{"formula": "pristine copper (111) surface", "case": "recoil ejection of Cu from the surface, outermost Cu atom (9 Cu–Cu bonds to the surface) given a recoil energy of 5.187 eV along the outward normal, 0.66 nm² cell, 0 K, single trajectory", "xc": "r2SCAN molecular dynamics", "remark": "may be off, as the trajectory didn't conserve energy well", "normal translational energy En of Cu at time 14.41 fs [eV]": 4.85, "normal translational energy En of Cu at time 26.34 fs [eV]": 4.36, "normal translational energy En of Cu at time 41.77 fs [eV]": 3.57, "normal translational energy En of Cu at time 59.2 fs [eV]": 2.63, "normal translational energy En of Cu at time 76.1 fs [eV]": 1.93, "normal translational energy En of Cu at time 100.71 fs [eV]": 1.21}